DFT results

PBE+D4 run on In8AlGa3P12 (space group P1) (remark: doubtful: it includes the strain energy of another functional's geometry) finished: energy of mixing from In2GaP3 and In2AlP3 in the Cm structure = 0.250 meV/atom